First-principles data

At the r2SCAN level, Cl interstitial at the TiGe2/Ge interface with TiGe2(010) ∥ Ge(001) (at a coverage of 1.24 × 10¹⁴ atoms cm⁻²) (remark: another sort of site lies lower; the contact is strongly strained; an idealized interface; this method failed its lab check) shows an energy of segregation from the germanium interior to the interface of -3.16 eV, a segregation energy E_seg from the TiGe2 interior of -3.71 eV and a solute partitioning energy from germanium into TiGe2 of 0.55 eV. According to r2SCAN, TiGe2(010)/Ge(001) interface with Ga substituted for Ge (at a coverage of 1.24 × 10¹⁴ atoms cm⁻²) (remark: the contact is strongly strained; an idealized interface; this method failed its lab check) has an energy of segregation from the germanium interior to the interface of -0.39 eV, a segregation energy E_seg from the TiGe2 interior of -0.16 eV and a solute partitioning energy from germanium into TiGe2 of -0.22 eV.